Simulation summary

With PBEsol ΔSCF on r2SCAN+rVV10 geometries, we obtain for a surface Co atom (bonded to H and 9 Co, and to Si of the adsorbate; 0.1 Å above the adsorbate-free surface's top heavy atom; one of 3 alike) beside the adsorbed product of the step SiH2* → SiH* + H* (earlier: SiH4 dissociates at its bond to H, then the fragment gives H to the face) on bare Co(0001) (coverage 1.19 per nm²) (remark: its lab check passed, but had no case like this; its calibration, in a metal, may not carry over; the product may have lower forms; about the mean of a spin-split line) a binding energy of the Co 2p3/2 photoemission line (zero at the Fermi level, calibrated using one measured line) of 778.28 eV.